First-principles data

At the rev-vdW-DF2 level, Al(CH3)2Cl adsorbed on Al-terminated Al3Ta(110) precovered with 8.6 Cl per nm² (periodic surface cell of 1.4 square nanometres) (remark: the surface itself rearranges; an adsorbed state may be short-lived; the layer has a lower arrangement that the search missed; may include a further rebuilding of the surface) shows a d_min(Al_ads-Al_surf) of 2.62 angstrom, a nearest surface Ta distance from adsorbate Al of 2.90 angstrom, a nearest surface Al distance from adsorbate C of 2.14 angstrom, a nearest surface Al distance from adsorbate Cl of 2.37 angstrom, a largest Al-C bond length inside the adsorbate of 2.27 angstrom and a d(Al–Cl) in the adsorbate of 2.39 angstrom.
At the rev-vdW-DF2 level, Al(dmap)I2 adsorbed on Al-terminated Ni2Al3(10-11) (dmap: 1-dimethylamino-2-propoxide) (remark: some starts fell apart, so it may be short-lived) shows a d_min(Al_ads-Al_surf) of 2.56 angstrom, a nearest surface Al distance from adsorbate O of 1.92 angstrom, a nearest surface Al distance from adsorbate I of 2.77 angstrom, a maximum C–C bond distance in the adsorbate of 1.54 angstrom, a d(Al–O) in the adsorbate of 1.88 angstrom and a d(C–O) in the adsorbate of 1.43 angstrom.
According to rev-vdW-DF2, Al(C2H5)3 adsorbed on Al-terminated γ-TiAl(110) precovered with 17.5 Al per nm² (1.37 nm² cell) has a d_min(Al_ads-Al_surf) of 2.62 angstrom, a nearest surface Al distance from adsorbate C of 2.14 angstrom, a largest Al-C bond length inside the adsorbate of 2.33 angstrom and an intra-adsorbate C–C bond length of 1.54 angstrom.